- HfTa$_{5}$C$_{5}$ [C2/m], neutral Ta-site vacancy: r²SCAN with the RPA's correction energy of a vacancy of Ta with the RPA's correction 3.99 eV